Calculated properties

DFT-r2SCAN gives cesium potassium manganese oxide (Cs2KMnO4) (P2_1/m, no. 11) a magnetic moment of 0.0 Bohr magnetons per atom.